Simulation summary

- bare Mo(110), reaction GaMe3 → GaMe2* + Me* (GaMe3 = trimethylgallium), 1.12 nm² cell: RPBE//r2SCAN+rVV10 (remark: not checked against measurements) reaction energy to the adsorbed products, relative to the separated reactants -1.20 eV
- the reaction acac* + O* → CH3C(O)CHC(CH2)O* + OH* on Ru(10-11), acac: acetylacetonate: rev-vdW-DF2 (remark: not checked against measurements) ΔE of reaction with adsorbates at infinite separation 0.03 eV
- amorphous Si₃N₄ surface with 4.3 NH₂ nm⁻² and 4.3 NH nm⁻², reaction N-H* + HfCl4 → N-HfCl3* + HCl at a full inhibitor layer of methanesulfonic acid (bound by MeSO3H + NH2* → CH3SO3* + NH3; 3.4 per nm²), less one molecule per cell,, simulation cell cross-section 1.16 nm²: HSE06-D3(BJ)//r2SCAN+rVV10 (remark: not checked against measurements; its edge-sharing tetrahedra may be unusually reactive; one patch of a glass that a learned potential made; the slab has a lower form) reaction energy to the adsorbed products, relative to the separated reactants -0.73 eV, energy of the separated products relative to the separated reactants -0.25 eV
- methylated amorphous SiO₂ with 2.8 Si-CH₃/nm² and 1.4 OH/nm² (model of SiOCH), reaction Ru(chd)(CO)3 → Ru(chd)(CO)2* + CO (Ru(chd)(CO)3 = tricarbonyl(1,3-cyclohexadiene)ruthenium) at a full inhibitor layer of bis(dimethylamino)dimethylsilane (bound by SiMe2(NMe2)2 + H* → SiC4H12N* + C2H7N; 0.7 per nm²), simulation cell cross-section 1.45 nm²: rev-vdW-DF2//r2SCAN+rVV10 (remark: not checked against measurements; one patch of a glass that a learned potential made; the slab may have a lower form) energy of the separated products relative to the separated reactants 1.59 eV
- CCHCHCHC(C)O* + O* → CCHCHCC(C)O* + OH* on Ir(211): rev-vdW-DF2 (remark: not checked against measurements) ΔE of reaction with adsorbates at infinite separation 0.16 eV
- bond scission of adsorbed CH₃CH that gives CH₂CH* and H* on rhodium (111): rev-vdW-DF2 (remark: not checked against measurements) ΔE of reaction with adsorbates at infinite separation -0.08 eV